Simulation summary

fluorinated (0001)-oriented alpha-phase Al2O3, fluorine areal density 10.2×10¹⁴ cm⁻², reaction Al* + 3 F* + 3 CH4(g) → Al vacancy + Al(CH3)3(g) + 3 HF(g) at a top Al atom (originally bonded to 3 F and 3 O), for a reconstructed variant of the surface, lateral cell area 1.37 nm² by rev-vdW-DF2//r2SCAN+rVV10 (remark: r2SCAN+rVV10 missed its lab check on which materials etch; the starting site has a lower form; the surface has many rebuilt forms, and lower ones may exist) → overall reaction energy per atom removed 9.76 eV
tetragonal (P42/nmc) HfO2, clamped to the polar phase's (101) plane at 0% biaxial strain, in its own lowest orientation by r2SCAN+rVV10 → mean Born effective charge of Hf 5.28 e, mean Born effective charge of O -2.64 e
TMGa on the bare GaN(10-10) surface, coverage 1.01 per nm², reacted: split into GaCH3 (on Ga and N) and 2 × CH3 (on Ga), 2 Ga-C bonds opened by RPBE-D3//r2SCAN+rVV10 (remark: not checked against measurements; other products may be lower) → reactive adsorption energy from the gas (negative if exothermic) -2.37 eV
(001) face of bare monoclinic WO3, ordered monolayer of the thiol C6H5F9S (R-SH → RS* + H*, R = 1H,1H,2H,2H-perfluorohexyl, H* on a surface anion), surface density 1.84 molecules per nm², 1 in each cell by rev-vdW-DF2 (remark: this kind of calculation missed its lab check; such tilts were far too large; protons moved, so the layer isn't quite the equation's product) → tilt of the tails from the surface normal 69 degrees